Simulation summary

| crystal | symmetry | method | result |
|---|---|---|---|
| KCuAsO4 | No. 82 | r²SCAN | average electron effective mass 24.00 m_e |
| LiNdGe2 | No. 62 | r²SCAN | CIELAB lightness L* 73; a* value 1; CIE b* -1; CIELAB chroma 1 |
| CsRb2CuCl5 | No. 72 | r2SCAN+rVV10 shifted to the HSE06 gap | na(589 nm) 1.71; n (E ∥ b, λ = 589 nm) 1.72; refractive index n in the crystallographic c direction at λ = 589 nm 1.79 |
| Ta2Ni3Pt4 | No. 12 | r²SCAN | Vzz at the Ta nucleus 9.82 ×10²¹ V/m²; tantalum electric field gradient (EFG) asymmetry parameter 0.70; modulus of the tantalum nuclear quadrupole coupling e²Qq/h 753 MHz; highest zero-field quadrupole resonance frequency of the Ta nuclei 153 MHz |
| Sr2RuRh3Si4 | No. 115 | r²SCAN | Vzz at the Sr nucleus -6.22 ×10²¹ V/m²; strontium electric field gradient (EFG) asymmetry parameter 0.08; modulus of the strontium nuclear quadrupole coupling e²Qq/h 45.8 MHz; highest zero-field quadrupole resonance frequency of the Sr nuclei 7.64 MHz; Vzz at the Ru nucleus 3.91 ×10²¹ V/m²; ruthenium electric field gradient (EFG) asymmetry parameter 0.00 |
| RbKPdSe2 | No. 44 | r2SCAN+rVV10 | average volume per atom 28 Å³/atom |
| BaAg6As2 | No. 123 | r²SCAN | interband ε2 at 0.5 eV 14; interband ε2 at 0.75 eV 19; interband ε2 at 1 eV 21; interband ε2 at 1.25 eV 25; interband ε2 at 1.5 eV 15; interband ε2 at 2 eV 8.3 |
| Ti2Ni2Sn | No. 65 | r²SCAN | reflectivity for light of wavelength 450 nm 55 %; reflectivity for light of wavelength 550 nm 52 %; reflectivity for light of wavelength 633 nm 54 %; reflectivity for light of wavelength 650 nm 54 % |